Simulation summary

r²SCAN gives a (10-10) slab of Ru5Co in R32, #155 (4.0 Å slab) a calculated bandgap energy of 0.00 eV.

r²SCAN predicts that In5GaP6 in P2, #3 has a cell length a of 5.831 Å, a lattice parameter b of 5.834 Å and a lattice constant c of 9.208 Å.

GGA-PBEsol gives Mn2CoCuZn4 in Pmmm, #47 a V/N of 12.4 Å³/atom.

PET-OMat-S (machine-learned potential) predicts that Fe3Ga2 in R-3m, #166 has an enthalpy of formation of -0.08 eV atom⁻¹.

r²SCAN predicts that Pb_{As} in Ti2NiAs in P-1, #2 (1 of 8 replaced) has a cell length a of 3.611 Å, a lattice parameter b of 5.049 Å, a lattice constant c of 7.091 Å, an average bond length at the dopant site (9 nearest neighbors) of 2.752 Å and a volume change per atom of 2.179 %.

DFT-LDA gives a (10-10) slab of Ca6NiSb2 in P-62m, #189 (7.1 Å slab) a density of states within about 0.2 eV of the Fermi energy of 0.595 states/eV per atom.

HSE gives cubic perovskite SrFeO3 in Pm-3m a largest single-site spin moment (m_max) of 3.630 μ_B. As measured, it has an ordered moment of 2.7 μB (cubic perovskite, for Fe, 77 K, stoichiometric, helical order).

HSE predicts that a (001) slab of perovskite CaIrO3 (7.9 Å slab) has a work function φ of 5.06 eV.

HSE gives La2PAs in R-3m (remark: doubtful: the gap is so narrow that the bands may be crossed or inverted) a calculated lowest direct band-gap energy E_dir of 0.522 eV.

GGA-PBEsol predicts that CaPtSi in P213, #198 has a density of states within about 0.4 eV of the Fermi energy of 0.286 states/eV per atom, a Hill-averaged shear modulus G_H of 18.07 GPa, a polycrystalline Young's modulus (Hill) of 50.79 GPa, an elastic constant C11 of 100.4 GPa, an elastic constant C12 of 84.63 GPa and an elastic constant C44 of 31.11 GPa.

GGA-PBEsol gives a (100) slab of BeZn4Se3Te2 in Imm2, #44 (8.1 Å slab) a specific surface energy of 0.35 J m⁻².

HSE predicts that Br_{B} in CuAl2-type Cr2B (1 of 8 replaced) has a density of states within about 0.4 eV of the Fermi energy of 0.455 states/eV per atom.

r2SCAN+D3(BJ) gives Y substituting for Au in AuIn2 in Fm-3m (1 in 8) an energy of substitution of 1.45 eV.

rev-vdW-DF2 gives a (100) slab of CsLiI2 in P4/nmm, #129 (11.0 Å slab) a VBM depth below vacuum of 5.62 eV.

LDA+SOC predicts that Se_{Te} in ScAgTe2 in P-3m1, #164 (25% Se doping) has a calculated energy gap between occupied and unoccupied states of 0.000 eV.

r²SCAN predicts that a neutral P interstitial in TaNbP2 in Pc (32-atom cell, from the pure elements) (remark: doubtful) has an energy of formation of 4.02 eV.

HSE predicts that a (100) slab of Hg2SnSiAs4 in I-4, #82 (9.0 Å slab) (remark: doubtful: it includes the strain energy of another functional's geometry) has a specific surface energy of 0.54 J m⁻².

HLE16 gives a (010) slab of Ag2Se in Pnma, #62 (9.6 Å slab) a VBM depth below vacuum of 6.98 eV.

optB86b-vdW gives Sc_{Pt} in cooperite (PtS) (1 of 16 replaced) (remark: doubtful: it includes the strain energy of another functional's geometry) an energy of substitution of -2.52 eV.

N12 predicts that Sn substituting for Cu (site 2 of 2) in Cu3SbSe4 in I-42m (1 in 12) (remark: doubtful: it includes the strain energy of another functional's geometry) has an energy of substitution of 0.55 eV.

DFT-LDA gives the (100) surface of Ag2AlBO4 in I-4 (7.2 Å film) a VBM depth below vacuum of 5.92 eV.

HSE predicts that a (0001) slab of MnPt3 in P63/mmc, #194 (9.0 Å slab) has a density of states within about 0.2 eV of the Fermi energy of 0.507 states/eV per atom, a spin polarization P close to the Fermi level of -10.09 % and a largest single-site spin moment (m_max) of 4.442 μ_B.

rVV10 gives a 2D sheet of W4MoS6Te4 in Cm, #8 (2-layer) a calculated lowest direct band-gap energy E_dir of 0.875 eV.

PET-OMat-S (machine-learned potential) gives the (100) surface of NbRu5 in Cmmm (7.6 Å film) a specific surface energy of 2.77 J m⁻².